Calculated properties

When SrMg2AsP (P3m1) (1 + 1 superlattice) is calculated with GGA-PBEsol, the orientationally averaged electronic relative permittivity ε<sub>r</sub>,∞ is 8.484, the directionally averaged lattice thermal conductivity κ<sub>L</sub> at 300 K is 6.116 W/(m K), the κ<sub>lat</sub> ⊥ c at 300 K is 6.586 W/(m K), the phonon thermal conductivity along the c-axis at 300 K is 5.176 W/(m K), the isotropic average of the lattice thermal conductivity tensor at 300 K in the absence of isotopic disorder is 6.181 W/(m K) and the n<sub>∞</sub> (orientational average) is 2.913.
When Mg5S4Te (R3m) is calculated with MACE-MPA-0 (machine-learned potential), the E<sub>f</sub> is -1.28 eV/atom.
When In<sub>3</sub>SbSe<sub>2</sub> (Immm) (at 0.5 gigapascals) is calculated with r²SCAN, the atomic volume is 25.9 A^3/atom.
When YNiBi (P63/mmc) is calculated with r²SCAN, the E<sub>f</sub> is -0.59 eV/atom.
When Pt<sub>8</sub>Ta (I4/mmm) is calculated with GGA-PBEsol, the mean density of states in a window of roughly ±0.2 eV centred on E<sub>F</sub> is 0.855 states/eV per atom.
We ran WC+SOC on In<sub>2</sub>Pt (Fm-3m) and found that its mean density of states in a window of roughly ±0.2 eV centred on E<sub>F</sub> is 0.388 states/eV per atom and its average v<sub>F</sub> is 10.86 10⁵ m/s.
We ran HSE on ordered Hf<sub>0.5</sub>Ti<sub>0.5</sub>B<sub>2</sub> (P6/mmm) ((2,2) superlattice) (remark: doubtful: the average over energy may be far from the value at the Fermi level itself, and can even change the other way) and found that its mean density of states in a window of roughly ±0.4 eV centred on E<sub>F</sub> is 0.093 states/eV per atom.
When AgHS (Aem2) (+0.75% isotropic strain within the (100) plane) is calculated with rVV10, the atomic volume is 18.8 A^3/atom.
When ordered AlP<sub>0.75</sub>As<sub>0.25</sub> (R-3m) is calculated with r²SCAN, the atomic volume is 16.6 A^3/atom.
When ordered Sr<sub>1.5</sub>Ca<sub>0.5</sub>SO (P4/mmm) is calculated with SG4, the hole effective mass m<sub>h</sub>* harmonically averaged over directions is 0.757 mₑ, the Hill shear modulus is 43.32 GPa, the E<sub>VRH</sub> is 106.2 GPa, the highest phonon frequency at q = 0 for the cell used in the calculation is 324.4 cm-1, the Hill-averaged Poisson ratio is 0.226 and the v<sub>L</sub> (polycrystal) is 5.660 km/s.
When AlB<sub>6</sub>N<sub>4</sub>P<sub>3</sub> (R3m) (-1.5% isotropic strain within the (0001) plane) is calculated with GGA-PBEsol, the lowest Γ-point phonon frequency excluding acoustic modes (imaginary reported as negative) is 91.75 cm-1.
We ran HISS on TaBiO<sub>4</sub> (I4<sub>1</sub>/a) and found that its calculated E<sub>gap</sub> is 5.20 eV. Experimentally, TaBiO4 (phase not stated) has a band gap of 2.7 eV.